With CCSD(T) with measured sublimation enthalpies, we obtain for the reaction Ru(EtCp)(dmpd)(g) + 10 O3(g) → Ru(s) + 14 CO2(g) + 8 H2(g) + 2 H2O(g) (dmpd: 2,4-dimethylpentadienyl) a 298 K reaction enthalpy of -78.53 eV.

Calculations on the reaction MoH2Cp2(g) + 2/3 CH3OH(g) → Mo(s) + 10/3 CH3CCH(g) + 2/3 HCHO(g) with CCSD(T) with measured sublimation enthalpies yield a 298 K reaction enthalpy of 4.23 eV.

Calculations on the reaction Al(CH3CH(CH2)CH3)3(g) + 1/3 [CuCl]3(g) → Cu(s) + Al(CH3CH(CH2)CH3)2Cl(g) + CH3C(CH2)CH3(g) + 1/2 H2(g) with CCSD(T) with measured sublimation enthalpies yield a 298 K reaction enthalpy of -0.48 eV.